Simulation summary

Within r2SCAN meta-GGA, a Cl-on-Se substitution (Cl_{Se}) (site 1 of 2) in ordered PbSe0.5Te0.5 in #123 (on 1 of 6 sublattice sites) is found to have a lattice parameter a of 4.522 Å, a unit-cell edge length c of 19.02 Å, a mean distance between the dopant and its 6 nearest neighbours of 3.184 Å and a relative variation of the volume per atom of 0.407 %.
Within r2SCAN meta-GGA, a Si-on-Fe substitution (Si_{Fe}) in rhombohedral bismuth ferrite in #161 (on 1 of 6 sublattice sites) is found to have a lattice parameter a of 5.549 Å, a unit-cell edge length c of 13.71 Å, a mean distance between the dopant and its 6 nearest neighbours of 1.827 Å and a relative variation of the volume per atom of -2.152 %.
BaMgZn2 in #166 was studied in r2SCAN meta-GGA, where its lattice parameter a equals 4.636 Å and its unit-cell edge length c equals 17.88 Å.
C14 NbCo2 was studied in r2SCAN meta-GGA, where its lattice parameter a equals 4.794 Å and its unit-cell edge length c equals 7.895 Å.